Calculated properties

r2SCAN meta-GGA run on La2CoIr (Amm2) finished: ρ × λ (worst axis) = 37.7 ×10⁻¹⁶ Ω m²
r2SCAN meta-GGA run on monoclinic GaZn₂Ba₂ (C2/m) finished: ρ × λ (worst axis) = 31.3 ×10⁻¹⁶ Ω m², spin polarization of the current = 8 %
r2SCAN meta-GGA run on Ti6GeTe2 (P-62m) finished: ρ × λ (worst axis) = 43.8 ×10⁻¹⁶ Ω m², spin polarization of the current = 10 %
r2SCAN meta-GGA run on Rh5GeSi2 (Pbam) finished: ρ × λ (worst axis) = 29.4 ×10⁻¹⁶ Ω m²